| formula | system | functional | remark | E$_{bind}$ vs. free atom (> 0 if bound) [eV] |
|---|---|---|---|---|
| isolated Ir atom on bare Ge(100) with tilted surface dimers in p(2×2) order | including reactions with the surface | r2SCAN+rVV10 | this method missed its lab check; may include a change of the surface itself; an atom lies within the surface; it reacts with the surface, and a lower structure may well be missing | 6.85 |
| Mn/MgO(100) (single adatom, bare surface) | before reaction with the surface | HSE06+D3(BJ)//r2SCAN+rVV10 | the same calculation in r2SCAN+rVV10 missed its lab check | 0.89 |
| Sn/TiC(100) (single adatom, bare surface) | before reaction with the surface | r2SCAN+rVV10 | this method missed its lab check | 2.86 |
| single Ru adatom on fluorinated α-Al2O3(0001), with 15.3 bridging F per nm² | before reaction with the surface | PBEsol | the same calculation in r2SCAN+rVV10 missed its lab check | 0.02 |
| a single Bi adatom on monolayer 1T-SnS2 | unreacted with the surface | r2SCAN+rVV10 | this method missed its lab check; the intact adatom is only metastable | 0.62 |
| a single Au adatom on Si(111), with one H on each top Si atom | including any reaction with the surface | r2SCAN+rVV10 | this method missed its lab check; it reacts with the surface, and a lower structure may well be missing | 1.61 |
| one Ru adatom on the clean monoclinic WO$_3$(001) surface | before reaction with the surface | rev-vdW-DF2 | the same calculation in r2SCAN+rVV10 missed its lab check | 3.60 |
| single Sn adatom on a free monolayer of MoS2, with one top S in 16 missing | before reaction with the surface | HSE06+D3(BJ)//r2SCAN+rVV10 | the same calculation in r2SCAN+rVV10 missed its lab check | 3.99 |